First-principles data

h-BN (P63/mmc), Mg on B's site next to a vacancy of N, at the measured lattice, charge -1, spin 1/2, about Cs symmetry, nucleus: N with 3 B at 1.44 to 1.45 Å, 3.28 Å from the atom with the most spin, mean of 2 alike by r2SCAN on HSE06 geometries → quadrupole coupling eQVzz/h of ¹⁴N -0.08 MHz, net spin on the atom (in its Voronoi cell) 0.010 electrons
wurtzite GaN (P6₃mc), boron at the gallium position neighboring arsenic at the nitrogen position (B_Ga–As_N), charge +1, spin 1/2, about Cs symmetry, nucleus: N with 4 Ga at 1.93 to 1.96 Å, 3.38 Å from the atom with the most spin, mean of 2 alike by r2SCAN on HSE06 geometries → quadrupole coupling eQVzz/h of ¹⁴N 0.37 MHz, net spin on the atom (in its Voronoi cell) 0.040 electrons
w-AlN, calcium at the aluminum position neighboring calcium at the aluminum position (Ca_Al–Ca_Al), charge -1, spin 1/2, about Cs symmetry, nucleus: N with 2 Al at 1.84 Å and 2 Ca at 2.21 to 2.27 Å, with the most spin by r2SCAN on HSE06 geometries → quadrupole coupling eQVzz/h of ¹⁴N 5.64 MHz, net spin on the atom (in its Voronoi cell) 0.734 electrons